First-principles data

r²SCAN run on K6Si2O7 in P2_1/c, +1.6% uniaxial deformation along [010] finished: energy relative to the unstrained structure = 0.826 meV per atom, longitudinal stress in uniaxial tension (+) or compression (−) = 0.965 GPa
PBE run on Ag2CuSn intermetallic in Pmm2, under biaxial strain of +2% in the (001) plane finished: energy relative to the unstrained structure = 4.487 meV per atom, half-trace of the in-plane stress tensor (compression negative) = 1.999 GPa
PET-MAD-S 1.6+D3(BJ) (machine-learned potential) run on indium gallium yttrium nitride In2Ga3YN6 in P3m1, under biaxial strain of -1.5% in the (0001) plane finished: energy relative to the unstrained structure = 5.474 meV per atom, half-trace of the in-plane stress tensor (compression negative) = -4.358 GPa
PET-MAD-S 1.6 (machine-learned potential) run on RuAs4 in P21/c, +2% biaxial strain in the (100) plane finished: energy relative to the unstrained structure = 10.31 meV per atom, half-trace of the in-plane stress tensor (compression negative) = 4.240 GPa
MACE-MPA-0 (machine-learned potential) run on TaNO in C2/m, +1.6% uniaxial strain along [001], other dimensions held finished: energy relative to the unstrained structure = 3.900 meV per atom, longitudinal stress in uniaxial tension (+) or compression (−) = 5.569 GPa
GFN1-xTB (tight binding) run on indium aluminum phosphide InAl2P3 in Pmm2, -3.6% biaxial strain parallel to (010), zero out-of-plane strain finished: energy relative to the unstrained structure = 32.58 meV per atom, half-trace of the in-plane stress tensor (compression negative) = -6.821 GPa
PET-MAD-S 1.6 (machine-learned potential) run on W3Mo2 intermetallic in C2/m, [001], [010] shear strain component = +1.5% finished: energy relative to the unstrained structure = 1.186 meV per atom, shearing stress (τ) = 1.619 GPa
PET-OMAD-S (machine-learned potential) run on gallium aluminum nitride GaAl2N3 in P3m1, under biaxial strain of -0.5% in the (0001) plane finished: energy relative to the unstrained structure = 0.717 meV per atom, half-trace of the in-plane stress tensor (compression negative) = -2.170 GPa
r2SCAN+D3(BJ) run on zirconium titanium selenide ZrTiSe4 in P2/m, +1.5% biaxial strain parallel to (100), zero out-of-plane strain finished: energy relative to the unstrained structure = 4.327 meV per atom, half-trace of the in-plane stress tensor (compression negative) = 2.078 GPa
PET-OMat-S+D3(BJ) (machine-learned potential) run on Zn2CdO3 in Cmc21, +2% biaxial strain in the (001) plane finished: energy relative to the unstrained structure = 5.201 meV per atom, half-trace of the in-plane stress tensor (compression negative) = 3.054 GPa
SevenNet-0 (machine-learned potential) run on Gd2TiN3 in Immm, -2% biaxial strain in the (100) plane finished: energy relative to the unstrained structure = 11.00 meV per atom, half-trace of the in-plane stress tensor (compression negative) = -6.734 GPa
rigid-ion Morse (force field) run on rutile germania in P4_2/mnm, under biaxial strain of -3% in the (001) plane finished: energy relative to the unstrained structure = 29.35 meV per atom, half-trace of the in-plane stress tensor (compression negative) = -17.57 GPa
PET-MAD-S 1.6 (machine-learned potential) run on indium gallium aluminum selenide In2GaAlSe6 in R3, -1.5% uniaxial deformation along [11-20] finished: energy relative to the unstrained structure = 1.213 meV per atom, longitudinal stress in uniaxial tension (+) or compression (−) = -1.118 GPa
r2SCAN+D3(BJ) run on Hf3SSe5 in R3, under biaxial strain of -0.5% in the (0001) plane finished: energy relative to the unstrained structure = 0.656 meV per atom, half-trace of the in-plane stress tensor (compression negative) = -0.781 GPa
PET-OMat-S (machine-learned potential) run on 4H-silicon carbide, under biaxial strain of +1.2% in the (0001) plane finished: energy relative to the unstrained structure = 5.272 meV per atom, half-trace of the in-plane stress tensor (compression negative) = 6.547 GPa
PET-MAD-S 1.6 (machine-learned potential) run on niobium phosphide (NbP) in I4_1md, under biaxial strain of -2% in the (001) plane finished: energy relative to the unstrained structure = 12.96 meV per atom, half-trace of the in-plane stress tensor (compression negative) = -6.701 GPa
PET-MAD-S 1.6 (machine-learned potential) run on AgCu2AuSn2 intermetallic in I4mm, under biaxial strain of +1% in the (100) plane finished: energy relative to the unstrained structure = 1.426 meV per atom, half-trace of the in-plane stress tensor (compression negative) = 1.186 GPa
SevenNet-0 (machine-learned potential) run on Sc2InGaO6 in P-3m1, +2% biaxial strain in the (0001) plane, other dimensions held finished: energy relative to the unstrained structure = 13.13 meV per atom, half-trace of the in-plane stress tensor (compression negative) = 7.971 GPa
PBEsol run on TiGeSiO6 in P2, under biaxial strain of -2% in the (001) plane finished: energy relative to the unstrained structure = 5.695 meV per atom, half-trace of the in-plane stress tensor (compression negative) = -2.575 GPa
MACE-MPA-0 (machine-learned potential) run on zirconium disulfide (ZrS2), two-dimensional structure, in-plane ε_xx = ε_yy = +2% finished: energy relative to the unstrained structure = 7.968 meV per atom, mean in-plane 2D stress (positive = tensile) = 1.539 N/m
PBEsol run on nickel(II) oxide (NiO) in P4_2/mmc, -2% uniaxial deformation along [100] finished: energy relative to the unstrained structure = 2.960 meV per atom, longitudinal stress in uniaxial tension (+) or compression (−) = -4.702 GPa
MACE-MPA-0 (machine-learned potential) run on LaThRu6B4 in P6/mmm, -2% biaxial strain in the (10-10) plane finished: energy relative to the unstrained structure = 11.67 meV per atom, half-trace of the in-plane stress tensor (compression negative) = -6.930 GPa
Stillinger-Weber (force field) run on HgCdSTe in R3m, +0.75% biaxial strain in the (10-10) plane finished: energy relative to the unstrained structure = 0.856 meV per atom, half-trace of the in-plane stress tensor (compression negative) = 0.624 GPa
EAM (force field) run on Fe3Co2Ni in Cmmm, +1% biaxial strain in the (001) plane (remark: doubtful: it relaxed to a cell whose proportions differ from the given one's by over 8%) finished: energy relative to the unstrained structure = 0.709 meV per atom, half-trace of the in-plane stress tensor (compression negative) = 1.025 GPa
PET-MAD-S 1.6 (machine-learned potential) run on barium bismuth tantalum oxide Ba2BiTaO6 in R-3, under biaxial strain of -1% in the (0001) plane finished: energy relative to the unstrained structure = 2.258 meV per atom, half-trace of the in-plane stress tensor (compression negative) = -2.297 GPa
r²SCAN run on SiGeO4 in I4_1md, +2% uniaxial deformation along [001] finished: energy relative to the unstrained structure = 5.611 meV per atom, longitudinal stress in uniaxial tension (+) or compression (−) = 10.37 GPa
CHGNet 0.3.0 (machine-learned potential) run on thallium copper tantalum sulfide TlCu2TaS4 in Ama2, under biaxial strain of +1.2% in the (001) plane finished: energy relative to the unstrained structure = 0.605 meV per atom, half-trace of the in-plane stress tensor (compression negative) = 0.298 GPa
MACE-MPA-0 (machine-learned potential) run on GeSi4C in P3m1, -1% biaxial strain in the (0001) plane finished: energy relative to the unstrained structure = 1.381 meV per atom, half-trace of the in-plane stress tensor (compression negative) = -1.252 GPa
PBEsol run on Ti2Nb3CN4 in Immm, under biaxial strain of +2.4% in the (010) plane (remark: doubtful) finished: energy relative to the unstrained structure = 23.37 meV per atom
PBE run on lead hafnium titanium oxide Pb2HfTiO6 in Pmm2, under uniaxial strain of +1.5% in the [010] direction, other dimensions fixed finished: energy relative to the unstrained structure = 1.973 meV per atom, longitudinal stress in uniaxial tension (+) or compression (−) = 3.339 GPa
PBE run on zinc cadmium oxide ZnCd3O4 in P-43m, under biaxial strain of +0.5% in the (111) plane finished: energy relative to the unstrained structure = 0.296 meV per atom
PET-OMat-S (machine-learned potential) run on spinel iron chromite, +2% uniaxial deformation along [110] finished: energy relative to the unstrained structure = 2.503 meV per atom, longitudinal stress in uniaxial tension (+) or compression (−) = 3.061 GPa